Simulation summary

Within PBE, ordered PbS$_{0.8}$Te$_{0.2}$ in R-3m is found to have a formation energy per atom of -0.52 eV/atom.
SnSiGe$_4$N$_8$ in C2/m was studied in r2SCAN+D3(BJ) (remark: doubtful: it includes the strain energy of another functional's geometry), where its formation energy per atom equals -0.25 eV/atom.
SiO$_2$ in C222$_1$ was studied in SevenNet-l3i5 (machine-learned potential), where its formation energy per atom equals -2.80 eV/atom. In the lab, SiO2 (alpha quartz, P3121) shows a formation enthalpy of -910.94 kJ/mol.
Within SCAN, a sheet of BiSbTeSe2 (remark: doubtful: it includes the strain energy of another functional's geometry) is found to have a formation energy per atom of -0.18 eV/atom.